First-principles data

Fe$_2$Co (space group Fmmm) by DFT (PBE) → E$_{form}$ -0.02 eV/atom
CdI2-type TiTe$_2$, atomically thin sheet, 1-layer by DFT-LDA → E$_{form}$ -0.63 eV/atom